r2SCAN predicts that the Na2Zn (101) surface (I4/mcm, No. 140) (9.0 Å film) (remark: doubtful) has a DOS within ~0.2 eV of EF of 0.548 states/eV per atom. PBE predicts that the (100) surface of WGe2 (I4/mmm) (8.4 Å film) has a DOS within ~0.2 eV of EF of 0.530 states/eV per atom. SevenNet-l3i5 (machine-learned potential) gives the alpha-alumina (10-11) surface (4.0 Å film) a surface energy of 1.88 J/m^2. Experiment gives Al2O3 (R-3c) a mean surface energy of 1 J/m² (from equilibrium with liquid nickel, sessile drop). PBE+D3(BJ) gives a two-dimensional crystal of Hf3S4Se2 (C2/m, No. 12) (1 layer) a cleaving energy of 0.40 J/m^2. PET-OMat-S (machine-learned potential) gives substitutional calcium on the sodium site (site 2 of 3) in Na2TaO3 (C2/m, No. 12) (1 in 12) an energy of substitution of -0.43 eV. RPBE predicts that the Zn3SeTe2 (11-20) surface (P3m1, No. 156) (8.4 Å film) has a VBM depth below vacuum of 5.22 eV. PBEsol gives ZnWO4 (F-43m) a theoretical largest eigenvalue gap in the neighborhood of the Fermi level of 5.123 eV and a theoretical energy of the lowest unoccupied state relative to the highest occupied state of 5.123 eV. r2SCAN predicts that the (100) surface plane of Cu2GeTe3 (copper germanium telluride) (Imm2, No. 44) (8.5 Å film) has a workfunction of 5.03 eV. LDA gives the ramsdellite manganese dioxide (100) surface (Pnma, No. 62) (4.5 Å film) (remark: not the ground state) a magnetic moment of 1.00 μB/atom. PBE predicts that chalcopyrite zinc germanium phosphide has a formation energy of -0.23 eV atom⁻¹. In experiments on it, the formation enthalpy is -96.7 kJ/mol. r²SCAN0 predicts that the (11-20) surface of Hg4CdSeTe4 (R3m) (9.1 Å film) has an electron affinity (EA) of 3.75 eV. PBE gives the ordered Ba0.5Sr0.5 (010) surface (Cmmm, No. 65) (6.7 Å film) a DOS within ~0.2 eV of EF of 1.401 states/eV per atom.